DFT results

With HSE06-D3(BJ)//r²SCAN+rVV10, we obtain for the reaction C6H5S* + H2O → PhSH + OH* at a full inhibitor layer of benzenethiol (bound by PhSH + OH* → C6H5S* + H2O; 4.2 per nm²) on OH-terminated amorphous HfO2 (6.7 OH nm⁻²) (1.19 nm² of surface per supercell) (remark: r2SCAN+rVV10 missed its lab check on layers' densities and losses; a higher saddle may lie on the way; an unconfirmed saddle; one patch of a glass that a learned potential made; the top comes before the co-reactant splits) a reaction barrier from the adsorbed state of 1.29 eV and a transition-state energy relative to the separated reactants of 0.30 eV.
Calculations on Sc/Ta co-doped orthorhombic Pbcn HfO2 with 6.25% Sc and 6.25% Ta on the cation sites (zero external stress, random alloy modelled by one Hf28Sc2Ta2O64 SQS) with LDA (remark: not checked against measurements) yield a calculated band gap Eg (counting any defect levels) of 4.27 eV.
Calculations on hydrogenation of the surface acac ligand to Hacac* by H2O*, leaving OH*, on Ru(10-15) (Hacac: acetylacetone (enol), acac: acetylacetonate) with harmonic transition-state theory on RPBE//rev-vdW-DF2 yield a log10 of the forward reaction rate per site in s⁻¹ at unit coverages and 200 °C of 3.8, a log10 of the forward reaction rate per site in s⁻¹ at unit coverages and 300 °C of 5.1, a log10 of the forward reaction rate per site in s⁻¹ at unit coverages and 400 °C of 6.0 and a log10 of the site-normalized backward rate constant in s⁻¹ at unit coverages, 300 °C of 5.4.
Calculations on HONO⁻(g) → N(OH)(g) + O⁻(g) (parent molecule: nitrous acid) with ωB97M-V//ωB97X-D3(BJ) (remark: not checked against measurements) yield a reaction energy for dissociation at 0 K of 4.35 eV.
Calculations on the etch step Br2(g) → Br (near the surface, with no covalent bond to it) + Br (on its neighbour Si), with none of the surface's bonds parted, where Br isn't free, but shares its unpaired electron with Br, 2.9 Å away (the first reaction of Br2 near the Si-Si back bond of (*Si)2(*SiBr)SiBr) on silicon (100)-(2×1) with a single bromine on each dimer atom (periodic surface cell, 1.18 nm² in area) with RPBE//r²SCAN+rVV10 (remark: not checked against measurements; a structure isn't fully relaxed) yield a reaction energy from the separated reactants to the product of 2.19 eV.
Calculations on the reaction MoO2I* → MoOI* + O* on Mo(321) with harmonic transition-state theory on RPBE//rev-vdW-DF2 yield a 200 °C forward rate constant, log10(k/s⁻¹) of 13.0, a 300 °C forward rate constant, log10(k/s⁻¹) of 13.1, a 400 °C forward rate constant, log10(k/s⁻¹) of 13.1 and a log10 of the site-normalized backward rate constant in s⁻¹ at unit coverages, 300 °C of 4.0.
Calculations on the reaction CHCHCCH* → CHCCHC* + H* on Cu(111) with optB88-vdW//rev-vdW-DF2 (remark: not checked against measurements) yield an energy change of the surface reaction, each species adsorbed on its own of 1.09 eV.
With RPBE//rev-vdW-DF2, we obtain for SiHCH3 adsorbate on the silicon-terminated (111) face of TiSi2 in the C54 structure (remark: the same calculation in rev-vdW-DF2 missed its lab check) a ΔE_form with CH4, SiH4 and H2 gases as the energy reference of 0.35 eV.
Calculations on Ta diffusion via vacancies in ruthenium aluminide [#221] (replacing aluminum, with an aluminum-site vacancy as its partner) with r²SCAN (remark: not checked against measurements; the vacancy wasn't relaxed in its final electronic state) yield a vacancy–solute binding energy, positive for attraction of 0.01 eV.
Calculations on a Ga atom (bonded to 4 O; to 5 O without the defect; 3.01 Å from the defect) at interstitial H (charge -1; as H on metal; nearest metals In at 1.8 Å, In at 2.1 Å, Zn at 2.2 Å, Zn at 2.8 Å and Ga at 3.0 Å) in In-Ga-Zn oxide (amorphous, 4:1:1 metal atomic ratio) with r²SCAN (remark: such values missed their lab check; a learned potential made the glass; the structure isn't a minimum in HSE06; usually not the lowest form at this charge) yield a C_Q(⁷¹Ga) of 24.2 MHz and an EFG asymmetry parameter η of 0.68.
With r²SCAN+rVV10, we obtain for the reaction Al-O + HCl → Al-Cl + H-O of one molecule with one Al-O bond in glassy Al2O3 (at one 1.76 Å bond picked for a low product, with the attacked Al bonded to 4 O, and the leaving O to 3 Al at angles of 97° and 128° to the bond, before the molecule comes) (remark: a learned potential made the glass) a partial charge of the attacked aluminum from Bader analysis of 2.49 e and an AIM charge on the departing oxygen atom of -1.66 e.
Calculations on the etch step (*CH2)(*O)2SiF + HF(g) + HF(g) → (*CH2)(*O)SiF2 + *OH + HF(g) (HF breaking the Si-O back bond, with a second HF as the proton's relay; CH2 in place of one of the site's O neighbours) on (101)-oriented α-cristobalite SiO2 with 4.9 single surface silanol groups per square nanometer (simulation box with 1.63 nm² in-plane area) with r²SCAN+rVV10 yield a calculated electronic gap of the starting thin slab model, counting surface states of 6.70 eV, a calculated energy gap Eg of the thin slab with its surface states at the transition state of 6.53 eV and a calculated E_LUMO − E_HOMO of the reacted thin slab (surface states counted, any gas product removed) of 6.54 eV.